DFT results

a single rhodium adatom on a pseudomorphic ruthenium monolayer on rhodium (111) was studied in r²SCAN+rVV10 (remark: not checked against measurements; the program warned about an electronic state; the slab's magnetism may be an artefact; the added element's arrangement is assumed), where its E_a for hopping along the fast-diffusion direction equals 0.377 eV.

Co_6/θ-TaN(0001):NH (1 ML, on the next N sites) (energetically preferred 3D or upright adsorption geometry) was studied in PBEsol (remark: an idealized termination), where its minimum Co–Co distance within the cluster equals 2.12 angstrom, its d_min(N_surf) equals 1.88 angstrom, its Bader net charge on the supported cluster (positive = electron-deficient) equals 1.05 e, its sum of the Hirshfeld spin moments of the cluster atoms equals 7.1 Bohr magnetons and its adhesion energy of the cluster to the support, without cluster relaxation energy (positive = attractive) equals 5.27 eV.

Within LAK ΔSCF on r²SCAN geometries, a Zn atom (neighbours O at 1.92, 1.97 and 2.00 Å; H at 1.65 Å; nearest metal Zn at 2.78 Å; 1.65 Å from the defect) at an O vacancy holding two H (charge 0; as two H on metals; the missing O was bonded to 1 Ga and 2 Zn; nearest metals Ga at 1.8 Å, Zn at 2.0 Å, Zn at 2.8 Å, In at 2.9 Å and Ga at 3.7 Å) in low-density amorphous InGaZnO₄ (4.75 g/cm³) (remark: not checked against measurements; a learned potential made the glass) is found to have a zinc 2p core-level binding energy minus its mean value in the film without defects of 0.15 eV.

Within r²SCAN ΔSCF on r²SCAN+rVV10 geometries, an S atom (in SH; bonded to H, and to Si of the surface) of reacted H2S (split into SH (on Si) and H (on Si)) on pristine p(2×2)-reconstructed Si(100) with buckled dimers (0.85 nm⁻² coverage) (remark: its lab check passed, but had no case like this; other products may be lower) is found to have a S 2p3/2 BE (vs. E_vac of the adsorbate-free surface, one-point calibration to experiment) of 167.16 eV.

HfI4 adsorbed on a full inhibitor layer of aniline (bound by aniline → C6H6N* + ½ H2; 1.9 per nm²), less one molecule per cell, on bare Ru(0001) slab (1.57 nm² surface unit cell) was studied in r²SCAN+rVV10, where its shortest adsorbate–surface Hf–Ru distance (Hf of the adsorbate, Ru of the surface) equals 2.48 angstrom, its z-position of the precursor Hf relative to the top heavy atom of the undisturbed layer equals -0.1 angstrom and its Bader net charge of the adsorbate equals -0.04 e.

The reaction Cl* + H* → HCl(g) (recombinative desorption) at neighbouring atoms of two dimers in one row (Ge-Cl and Ge-H) on otherwise bare Ge(001)-2×1 with one B atom paired with the first atom in its dimer (surface cell area 2.56 nm²) was studied in r²SCAN+rVV10, where its TS distance between the Cl and H atoms that become bonded equals 1.49 angstrom, its TS bond length of the Ge–H bond that is cleaved equals 1.94 angstrom, its TS bond length of the Ge–Cl bond that is cleaved equals 2.61 angstrom and its lower limit of the transition-state imaginary frequency equals 303 cm⁻¹.

CH₃CC* + O* → CH₂CC* + OH* on Ni(111) was studied in rev-vdW-DF2, where its length of the breaking C-H bond in the transition state equals 1.49 angstrom, its d_TS(H-O), forming bond equals 1.17 angstrom, its magnitude of the TS imaginary frequency with the slab atoms held fixed equals 1283 cm⁻¹, its Bader charge on the adsorbate in the transition state (net) equals -1.20 e and its zero-point energy contribution to the forward activation barrier equals -0.16 eV.

Within r²SCAN-D4//ωB97X-D3(BJ), the gas-phase dissociation NiCp2 → NiCp + Cp (remark: not checked against measurements) is found to have a ΔE_diss(0 K) of 3.81 eV.